Simulation summary

orthorhombic Bi3AsSe3O4 in Amm2 / PBEsol+D3(BJ) (remark: doubtful) / average electron effective mass 0.37 m_0
monoclinic RhSbSe4 in C2/m / N12 / average electron effective mass 2.22 m_0